amorphous In-Ga-Zn oxide (In:Ga:Zn = 1:2:1), Zn atom (bonded to 4 O; 2.87 Å from the defect) at interstitial H (charge +1; as a hydroxyl; nearest metals In at 2.6 Å, Zn at 2.7 Å, In at 2.8 Å, Zn at 2.9 Å and In at 3.0 Å) by DFT-r2SCAN (remark: not checked against measurements; a learned potential made the glass; without the cell's charged background, about 0.2 eV higher per unit of positive charge; with the core hole its sign may differ) → Zn 1s binding energy shift in the initial-state approximation, relative to the Zn mean in the pristine film -0.10 eV, initial-state Zn 1s core-level binding energy shift relative to the same atom in the defect-free structure 0.03 eV
amorphous In-Ga-Zn oxide (In:Ga:Zn = 1:1:2), Zn atom (bonded to 4 O; 3.66 Å from the defect) at interstitial H (charge -1; as H on metal; nearest metals Zn at 1.6 Å, Ga at 1.7 Å, Ga at 3.5 Å, In at 3.5 Å and In at 3.6 Å) by DFT-r2SCAN (remark: not checked against measurements; a learned potential made the glass; usually not the lowest form at this charge; without the cell's charged background, about 0.2 eV higher per unit of positive charge; with the core hole its sign may differ) → Zn 1s binding energy shift in the initial-state approximation, relative to the Zn mean in the pristine film 0.14 eV, initial-state Zn 1s core-level binding energy shift relative to the same atom in the defect-free structure 0.08 eV
amorphous In-Zn-O with In:Zn = 1:5, Zn atom (bonded to 4 O; to 5 O without the defect; 3.40 Å from the defect) at interstitial H (charge -1; as H on metal; nearest metals Zn at 1.6 Å, Zn at 1.8 Å, Zn at 2.2 Å, Zn at 3.3 Å and Zn at 3.3 Å) by DFT-r2SCAN (remark: not checked against measurements; a learned potential made the glass; usually not the lowest form at this charge; includes a lasting rearrangement of the glass; without the cell's charged background, about 0.2 eV higher per unit of positive charge; with the core hole its sign may differ) → Zn 1s binding energy shift in the initial-state approximation, relative to the Zn mean in the pristine film -0.05 eV, initial-state Zn 1s core-level binding energy shift relative to the same atom in the defect-free structure 0.05 eV
amorphous Ga-Zn-O with Ga:Zn = 2:1, Zn atom (bonded to 4 O; 3.38 Å from the defect) at an O vacancy with two H 3.4 and 5.8 Å away (charge +2; as one H on metal and a hydroxyl; the missing O was bonded to 2 Ga and 1 Zn; the metals nearest to the vacant site are Ga at 1.7 Å, Ga at 2.0 Å, Zn at 2.2 Å, Ga at 3.3 Å and Zn at 3.4 Å) by DFT-r2SCAN (remark: not checked against measurements; a learned potential made the glass; includes a lasting rearrangement of the glass; without the cell's charged background, about 0.2 eV higher per unit of positive charge; with the core hole its sign may differ) → Zn 1s binding energy shift in the initial-state approximation, relative to the Zn mean in the pristine film -0.26 eV, initial-state Zn 1s core-level binding energy shift relative to the same atom in the defect-free structure -0.02 eV
amorphous In-Ga-Zn-O (In:Ga:Zn = 4:1:1), Zn atom (bonded to 4 O; 2.54 Å from the defect) at an O vacancy with one H 3.6 Å away (charge -1; as H on metal; the missing O was bonded to 2 In, 1 Ga and 1 Zn; the metals nearest to the vacant site are Zn at 1.8 Å, In at 1.8 Å, Zn at 2.5 Å, In at 2.7 Å and In at 3.5 Å) by DFT-r2SCAN (remark: not checked against measurements; a learned potential made the glass; it may ionize in a larger cell; metals trap two of the electrons, and in HSE06 such forms are almost never as stable as charge +1; without the cell's charged background, about 0.2 eV higher per unit of positive charge; with the core hole its sign may differ) → Zn 1s binding energy shift in the initial-state approximation, relative to the Zn mean in the pristine film 0.59 eV, initial-state Zn 1s core-level binding energy shift relative to the same atom in the defect-free structure 0.42 eV
amorphous In-Ga-Zn-O (In:Ga:Zn = 1:3:2), Zn atom (neighbours O at 1.94, 1.94, 1.99 and 2.15 Å; nearest metal Ga at 2.98 Å), defect-free, quenched sample 8 by DFT-r2SCAN (remark: not checked against measurements; a learned potential made the glass) → Zn 1s binding energy shift in the initial-state approximation, relative to the Zn mean in the pristine film 0.14 eV
amorphous Ga-Zn-O with Ga:Zn = 1:2, Zn atom (bonded to 3 O; to 4 O without the defect; 2.12 Å from the defect) at an O vacancy (charge +2; the missing O was bonded to 1 Ga and 2 Zn; nearest metals Zn at 2.1 Å, Zn at 2.1 Å, Ga at 2.5 Å, Zn at 2.9 Å and Zn at 3.3 Å) by DFT-r2SCAN (remark: not checked against measurements; a learned potential made the glass; includes a lasting rearrangement of the glass; without the cell's charged background, about 0.2 eV higher per unit of positive charge; with the core hole its sign may differ) → Zn 1s binding energy shift in the initial-state approximation, relative to the Zn mean in the pristine film 0.82 eV, initial-state Zn 1s core-level binding energy shift relative to the same atom in the defect-free structure 1.04 eV
amorphous In-Zn-O with In:Zn = 1:2, Zn atom (bonded to 4 O; 3.20 Å from the defect) at interstitial H (charge -1; as H on metal; nearest metals Zn at 1.7 Å, Zn at 1.8 Å, In at 2.9 Å, Zn at 3.0 Å and Zn at 3.2 Å) by DFT-r2SCAN (remark: not checked against measurements; a learned potential made the glass; usually not the lowest form at this charge; without the cell's charged background, about 0.2 eV higher per unit of positive charge; with the core hole its sign may differ) → Zn 1s binding energy shift in the initial-state approximation, relative to the Zn mean in the pristine film 0.40 eV, initial-state Zn 1s core-level binding energy shift relative to the same atom in the defect-free structure -0.03 eV